DFT results

Q: What does r2SCAN+rVV10 give for the (100) surface of CoNiB2 in Pmn2_1, #31 (7.4-Å-thick slab)?
A: The work function is 5.39 eV.

Q: What does MACE-MPA-0 (machine-learned potential) give for MgCd3Pb2O8 in R-3m?
A: The volume is 14.5 A^3/atom.

Task: estimate the PBE+D3(BJ) result for a sheet of O1-CoO2 in P-3m1 (5 layers).
Answer: magnetic moment per atom 0.32 μ_B/atom

Task: estimate the GGA-PBE result for the (11-20) surface of CaMn2P2 in P-3m1 (7.5 Å film).
Answer: magnetic moment per atom 0.87 μ_B/atom

Q: What does GGA-PBEsol give for Pt2GaSb in Pmn2_1, #31?
A: The electronic DOS in a window of about ±0.2 eV centered on the Fermi energy is 0.257 states/eV per atom.

Q: What does LDA give for the (100) surface of Zn3S2Se in Imm2 (5.7 Å film)?
A: The E_surf is 0.64 J/m2.

Q: What does GGA-PBEsol give for the (11-20) surface of ordered In0.5Ga0.5P in P3m1, #156 (4.0-Å-thick slab)?
A: The computed smallest direct gap is 1.899 eV.
When bulk In0.5Ga0.5P (alloy, F-43m) is measured, the band gap is 1.98 eV.

Q: What does MACE-MPA-0 (machine-learned potential) give for the (110) surface of alpha-tin monosulfide in Pnma, #62 (7.6-Å-thick slab)?
A: The E_surf is 0.30 J/m2.

Task: estimate the GGA-PBEsol result for the (010) surface of Hf2CN in Pmmn, #59 (9.2-Å-thick slab).
Answer: work function 2.87 eV

Task: estimate the GGA-PBEsol result for the (110) surface of SnGe in F-43m (4.4 Å film, hydrogen-capped).
Answer: electron affinity χ 3.37 eV

Task: estimate the revPBE result for the (001) surface of B1 vanadium carbide (14.4-Å-thick slab).
Answer: work function 4.09 eV
Experimentally, VC (Fm-3m) has a work function of 3.85 eV (298 K).

Q: What does GGA-PBE give for the (010) surface of Ca6AuMg in C2/m, #12 (8.7-Å-thick slab)?
A: The work function is 2.81 eV.